We ran rVV10 on monoclinic MoSe₃ (space group P2₁/m) and found that its mass per unit volume is 4.973 g/cm3, its mean nearest-neighbor separation is 2.361 angstrom, its a is 6.603 angstrom, its b-axis length is 4.666 angstrom, its unit-cell parameter c is 7.582 angstrom and its β (conventional cell) is 107.9 deg. We ran PET-OMAD-S (machine-learned potential) on tetragonal In₇As₆Sb (space group I-4m2) (remark: without LO-TO splitting) and found that its top zone-centre optical mode is 220 cm-1. We ran PBE on monoclinic ordered Si₀.₅Ge₀.₅ (space group Cm) (under +3% shear between [010] and [001]) and found that its harmonic mean of the directional hole effective masses is 0.134 m₀, its total energy per atom referenced to zero strain is 3.090 meV per atom and its tangential stress is 1.486 GPa. We ran PBEsol on monoclinic ordered CdSn₂S₁.₅Se₁.₅ (space group P2/m) (+1% equibiaxial strain in (100)) and found that its maximum distance from Se to its first-shell neighbors is 2.988 angstrom and its strain perpendicular to the (100) plane is -1.049 %.